## cubic Sr<sub>2</sub>SbVO<sub>6</sub> (No. 225)
r2SCAN results
net spin moment: 0.20 μB/atom

## tetragonal barium manganese arsenide(101) slab (No. 139), 11.2 Å film
PBE results
remark: not the ground state
net spin moment: 1.00 μB/atom

## orthorhombic IrSnO<sub>4</sub> (No. 65)
PBE results
net spin moment: 0.09 μB/atom

## trigonal CoCu(10-10) slab (No. 164), 6.4 Å film
PBEsol results
net spin moment: 0.83 μB/atom

## orthorhombic CoFe(010) slab (No. 65), 6.0 Å film
LDA results
net spin moment: 2.14 μB/atom

## cubic FeNi<sub>3</sub> (No. 225)
LDA results
net spin moment: 1.04 μB/atom
experimental value: FeNi3 (Cu3Au type, Pm-3m): saturation moment per atom = 1.2 μB (ordered, approximate)

## FeCoPtNi (P4mm), (110) surface, 7.3 Å film
r2SCAN results
net spin moment: 1.53 μB/atom

## VPtSi (F-43m), (110) surface, 10.2 Å film
PBEsol results
remark: doubtful
net spin moment: 0.18 μB/atom